With HSE06 hybrid DFT, we obtain for B2 RuTi (Pm-3m) (-1.5% [111] uniaxial strain, lateral dimensions fixed) a theoretical band gap of 0.00 eV. In the lab, unstrained RuTi (B2, Pm-3m) shows a band gap of 0 eV (a metal, no gap).
With HSE06 hybrid DFT, we obtain for NiAs-type niobium(II) sulfide (uniaxial strain ∥ [1-100]: +3%) a theoretical band gap of 0.00 eV.
Calculations on KCd2InS4 (I-42m) with revM06 yield a theoretical band gap of 3.73 eV.
Calculations on MnNi7 (Fm-3m) (under 8 GPa) with HSEsol yield a theoretical band gap of 0.00 eV.
With DFT (PBEsol), we obtain for BePb3S3Se (Pmmm) a theoretical band gap of 0.00 eV.
Calculations on AcNaPb2S4 (Cccm) with HSE06 hybrid DFT yield a theoretical band gap of 2.12 eV.
With HSEsol, we obtain for mercury monochloride (I4/mmm) a theoretical band gap of 3.61 eV. In the lab, it shows a band gap of 3.5 eV.
With DFT (PBEsol), we obtain for high-pressure clinoenstatite (MgSiO3) (C2/c) (+1.8% shear strain between [001] and [010]) a theoretical band gap of 4.55 eV. In experiments on unstrained MgSiO3 (enstatite, Pbca), the band gap is 8.8 eV (300 K, normal-incidence specular reflectance).
Calculations on BaLi4Y4 (I4/mmm) with MS1 yield a theoretical band gap of 0.00 eV.
With HSE06 hybrid DFT, we obtain for Ge2LaMo2O16Y3 (C2) (-1.5% (010) biaxial strain) a theoretical band gap of 3.71 eV.
Calculations on C3HClTe3 (P2_1/c) with DSH yield a theoretical band gap of 1.87 eV.
Calculations on CdCl12Cs4Sc2 (R-3m) (sheared by +3.38% between the [11-20] and [1-100] axes) with DD-r2SCANH yield a theoretical band gap of 6.69 eV.